Calculated properties

monoclinic NbO5Ta in Pm, +1.2% (001) biaxial strain by PET-OMAD-S (machine-learned potential) -> E_strained − E_unstrained 5.366 meV/atom, mean in-plane stress (negative in compression) 5.179 GPa
InGa2PAs2 in P3m1 by DFT-PBE (remark: without LO-TO splitting) -> ω_max(Γ) 312 cm-1
TlGaSSe, sheet by DFT-PBEsol -> mean in-plane stiffness (2D Young's modulus) 50.99 N/m
ZrCl3 in P63/mcm, +1.5% uniaxial strain along [1-100], other dimensions held by DFT (LDA) -> E_strained − E_unstrained 0.614 meV/atom, uniaxial stress (+ tensile, − compressive) 0.451 GPa
monoclinic CdCuO6Zn4 in Cm by DFT-PBE -> electronic density of states near the Fermi level (within about 0.4 eV) 0.252 states/eV per atom, spin polarisation near the Fermi level -65.47 %, largest single-site spin moment (m_max) 0.576 Bohr magnetons
orthorhombic Hf3NbO8 in Amm2, +1.5% (001) biaxial strain by DFT-PBE -> mean atomic volume 11.5 Å3/atom
BaSrZr2O6 in Pmm2 by SevenNet-l3i5 (machine-learned potential) -> G_Hill 73.61 GPa, E_VRH 188.0 GPa, Poisson's ratio ν_H in the Hill approximation 0.277, aggregate compressional wave velocity V_P 6.576 km/s, polycrystalline transverse sound velocity 3.651 km/s, θ_D from the mean sound velocity 489.4 K
monoclinic Ge2S2Sc2Te3 in Cm, at a pressure of 3 GPa by WC -> conduction-band effective mass 0.47 m0